Simulation summary

amorphous InGaZnO₄ quenched at 3 K/ps, O atom (bonded to 1 In, 1 Ga and 2 Zn; 3.58 Å from the defect) at interstitial H (charge -1; as H on metal; nearest metals In at 1.8 Å, Zn at 2.5 Å, Ga at 2.9 Å, In at 3.1 Å and Ga at 3.1 Å)
functional: HSE06 on r2SCAN geometries
remark: such values missed their lab check; a learned potential made the glass; usually not the lowest form at this charge; includes a lasting rearrangement of the glass
quadrupole coupling C_Q of ¹⁷O: -2.64 MHz

C (Fd-3m), Be on C's site next to Sn on C's site, charge +1, spin 1/2, about Cs symmetry, nucleus: C with 4 C at 1.53 to 1.55 Å, 2.36 Å from the atom with the most spin, mean of 2 alike
functional: DFT-HSE06
isotropic ¹³C hyperfine coupling a: 8.99 MHz
axial ¹³C hyperfine coupling b (A∥ = a + 2b): 2.73 MHz
net spin on the atom (in its Voronoi cell): 0.019 electrons
net s spin on the atom (in its PAW sphere): 0.002 electrons
net p spin on the atom (in its PAW sphere): 0.013 electrons